DFT results

crystal	symmetry	system	functional	remark	result
SrRhGe3	I4mm	-	r²SCAN	-	elongation of the Wulff polyhedron 1.12; equilibrium morphology flatness 1; Wulff area fraction of the main facet family 37.7 %; area-averaged γ of the equilibrium crystal shape (ECS) 0.96 J/m^2; E_f of a 5 nm nanoparticle -0.451 eV/atom; degree of sphericity of the equilibrium crystal habit 0.95
orthorhombic Zn3HgS4	#31	-	G0W0@r2SCAN	-	computed electronic energy gap Eg in the G0W0 approximation 2.70 eV
orthorhombic Ni5CaB2	#71	-	r²SCAN	-	calculated density 6.65 g cm⁻³; energy relative to the most stable decomposition products 36 meV per atom; cohesion energy 5.01 eV/atom; D(EF) 0.41 per eV per atom
wurtzite gallium(III) nitride	#186	Pt dopant on a Ga site (Pt(Ga))	r2SCAN, against HSE06's band edges	-	donor CTL below the CB minimum 2.05 eV; defect acceptor level above the valence band edge 2.71 eV; ionization energy of the deepest defect level, measured from the nearer band edge 1.15 eV
monoclinic Ni2Sc2Ge	#15	-	r²SCAN	-	bulk modulus B0 123 GPa
monoclinic samarium orthoantimonate (SmSbO4)	#14	-	HSE06	4f levels left out	computed energy band gap 4.24 eV
Cu2TaPdTe4	P-42m	-	r2SCAN+rVV10	-	G 7 GPa; modulus of elasticity 21 GPa
triclinic V6ZrBiSr4O22	#1	-	r²SCAN	-	V/N 14.2 Å^3/atom
hexagonal ThRb2Si3O9	#176	-	r²SCAN	-	enthalpy of formation -3.12 eV/atom
(101)-oriented tetragonal Zn2GeTe4 surface	#82	-	r2SCAN+rVV10	may be polar	specific surface energy 0.54 J/m^2
monoclinic Zr5YN6	#12	neutral vacant N site (Va(N)), N-rich	r²SCAN	-	defect formation enthalpy ΔHf 3.70 eV
monoclinic RhBaF5	#15	-	r²SCAN	-	total magnetic moment per atom 0.00 μ_B/atom
(210)-oriented tetragonal MgSc2Ge2 surface	#127	-	r²SCAN	-	workfunction 4.17 eV
(11-20)-oriented rhombohedral ZrMnO3 surface	#161	-	r2SCAN+U	-	ionisation energy 5.61 eV
triclinic Sn7ZrBa16S32	#1	-	r2SCAN+rVV10	-	total magnetic moment per atom 0.00 μ_B/atom
(001)-oriented tetragonal VScGe surface	#139	-	r2SCAN+rVV10	-	workfunction 2.96 eV